Simulation summary

SiH3N(CH3)2* → N(CH3)2* + SiH3* on Br-precovered, Si-terminated Mo3Si(110) (7.4 Br/nm²) (1.35 nm² surface supercell) was studied in r2SCAN+rVV10//rev-vdW-DF2 (remark: the same calculation in rev-vdW-DF2 missed its lab check on clean surfaces' barriers), where its barrier height from the adsorbed reactant to the transition state equals 3.29 eV and its E_TS relative to the gas-phase reactant equals 2.85 eV.
the elementary step AlI3(ads) → AlI2(ads) + I(ads) on NiAl(110) terminated by both Al and Ni, at a 1-dimethylamino-2-propoxide precoverage of 2.4 nm⁻² (1.64 nm² cell, dmap: 1-dimethylamino-2-propoxide) was studied in r2SCAN+rVV10//rev-vdW-DF2 (remark: the same calculation in rev-vdW-DF2 missed its lab check on clean surfaces' barriers; it may split as it lands; the layer has a lower arrangement that the search missed; the saddle has no imaginary mode on a rigid slab), where its barrier height from the adsorbed reactant to the transition state equals 0.44 eV.
the reaction Mo(CH3NCH2)* → Mo* + CH3NCH2* on Si-terminated Mo5Si3(110) was studied in optB88-vdW//rev-vdW-DF2 (remark: the same calculation in rev-vdW-DF2 missed its lab check), where its barrier height from the adsorbed reactant to the transition state equals 1.54 eV.
CH3CH(CH3)NH2* dissociating to CH3CH(CH3)NH* + H* on Al/Cu-terminated η2-CuAl(001) (b < c < a) was studied in optB88-vdW//rev-vdW-DF2 (remark: the same calculation in rev-vdW-DF2 missed its lab check), where its barrier height from the adsorbed reactant to the transition state equals 0.95 eV and its E_TS relative to the gas-phase reactant equals -0.54 eV.
the dissociation of adsorbed SiH3N(CH3)2 into adsorbed N(CH3)2 and SiH3 on the Ru/Si-terminated (110) surface of CsCl-structured RuSi bearing 14.4 Si atoms per nm² (0.97 nm² surface supercell) was studied in r2SCAN+rVV10//rev-vdW-DF2 (remark: the same calculation in rev-vdW-DF2 missed its lab check on clean surfaces' barriers), where its barrier height from the adsorbed reactant to the transition state equals 0.50 eV and its E_TS relative to the gas-phase reactant equals -0.21 eV.
Within r2SCAN+rVV10//rev-vdW-DF2, the dissociation of SiBrCl3* into SiCl3* and Br* on the Si-terminated HfSi(210) surface (lattice parameters b < c < a) (remark: the same calculation in rev-vdW-DF2 missed its lab check; the path may rise further; only an estimate, as no saddle converged) is found to have a barrier height from the adsorbed reactant to the transition state of 0.25 eV and an E_TS relative to the gas-phase reactant of -0.53 eV.
Within r2SCAN+rVV10//rev-vdW-DF2, the reaction HCOOH* → COOH* + H* on Ru(10-15) precovered with 1.8 acac per nm² (1.69 nm² cell, acac: acetylacetonate) (remark: the same calculation in rev-vdW-DF2 missed its lab check on clean surfaces' barriers; the saddle is mainly another motion than the bond's breaking) is found to have a barrier height from the adsorbed reactant to the transition state of 0.25 eV and an E_a,rev (from separately adsorbed products) of 1.00 eV.
AlI3(ads) → AlI2(ads) + I(ads) on Al3Ta(110) (Al termination, Ta precoverage 17.9 nm⁻²) (1.4 nm² surface supercell) was studied in RPBE//rev-vdW-DF2 (remark: an adsorbed state may be short-lived; it may split as it lands; further bonds break past the saddle), where its barrier height from the adsorbed reactant to the transition state equals 0.06 eV.
Within rev-vdW-DF2, the reaction HCOOH* → COOH* + H* on Ir(111) precovered with 1.9 acac per nm² (1.61 nm² cell, acac: acetylacetonate) (remark: this method missed its lab check on clean surfaces' barriers) is found to have a barrier height from the adsorbed reactant to the transition state of 0.46 eV and an E_a,rev (from separately adsorbed products) of 1.35 eV.
Within optB88-vdW//rev-vdW-DF2, the reaction Rh(C2H4)(Cp)* → Rh(Cp)* + C2H4* on Rh(100) (remark: the same calculation in rev-vdW-DF2 missed its lab check; a bond is so stretched that an adsorbate may be little more than its pieces; a pose with a barely broken bond is lower; the barrier may be far too high, as the path may not begin at the reactant's lowest pose) is found to have a barrier height from the adsorbed reactant to the transition state of 0.60 eV.
the H-transfer step from adsorbed AlH3 to the Pt(111) surface, AlH3* → AlH2* + H* was studied in r2SCAN+rVV10//rev-vdW-DF2 (remark: the same calculation in rev-vdW-DF2 missed its lab check), where its barrier height from the adsorbed reactant to the transition state equals 0.06 eV and its E_TS relative to the gas-phase reactant equals -4.14 eV.
the reaction SiH3Cl* → SiH3* + Cl* on Si-terminated tetragonal MoSi2(112) precovered with 2.4 (CH3)3CN per nm² (1.65 nm² cell) was studied in r2SCAN+rVV10//rev-vdW-DF2 (remark: the same calculation in rev-vdW-DF2 missed its lab check on clean surfaces' barriers; the barrier may be too low, as DFT didn't follow the whole path), where its barrier height from the adsorbed reactant to the transition state equals 1.33 eV, its E_a,rev (from separately adsorbed products) equals 2.30 eV and its E_TS relative to the gas-phase reactant equals 0.98 eV.